DFT results

Crystal	Space group	Functional	Result	observed
NiAs-type niobium(II) sulfide	#194	r²SCAN	density 6.646 g/cm³; mean distance to the nearest neighbour 2.524 Å; lattice constant a 3.299 Å; lattice constant c 6.626 Å; mean distance from the Nb site to its 6 nearest neighbours 2.524 Å	a = 3.32, c = 6.46 Å (NiAs type)
Hf2V2CN3	#65	r²SCAN	density 10.11 g/cm³; mean distance to the nearest neighbour 2.108 Å; lattice constant a 6.195 Å; lattice constant b 8.745 Å; lattice constant c 3.109 Å; mean distance from the Hf site to its 6 nearest neighbours 2.193 Å	-
RbLiMgO2	C2/m	r²SCAN	density 3.555 g/cm³; mean distance to the nearest neighbour 2.162 Å; lattice constant a 10.89 Å; lattice constant b 3.391 Å; lattice constant c 8.485 Å; β of the conventional cell 117.6 °	-
YHfB4	#71	r²SCAN	density 7.862 g/cm³; mean distance to the nearest neighbour 2.104 Å; lattice constant a 3.209 Å; lattice constant b 5.577 Å; lattice constant c 7.331 Å; mean distance from the Hf site to its 12 nearest neighbours 2.605 Å	-
B4As3N	P-43m	HSE	density 5.146 g/cm³; mean distance to the nearest neighbour 1.835 Å; lattice constant a 4.498 Å; mean distance from N to its 4 nearest neighbours 1.714 Å; mean distance from As to its 4 nearest neighbours 2.037 Å	-
KMg4SbBi2	#123	r²SCAN	density 4.460 g/cm³; mean distance to the nearest neighbour 3.036 Å; lattice constant a 4.741 Å; lattice constant c 11.20 Å; mean distance from the K site to its 20 nearest neighbours 4.319 Å	-
Hf3C2N	I4/mmm	r²SCAN	density 13.01 g/cm³; mean distance to the nearest neighbour 2.290 Å; lattice constant a 3.254 Å; lattice constant c 13.82 Å; mean distance from the Hf site to its 6 nearest neighbours 2.302 Å	-
BaSr3Ga4Si4	#187	r²SCAN	density 4.443 g/cm³; mean distance to the nearest neighbour 2.746 Å; lattice constant a 8.391 Å; lattice constant c 4.851 Å; mean distance from Sr to its 12 nearest neighbours 3.424 Å; mean distance from Ba to its 12 nearest neighbours 3.439 Å	-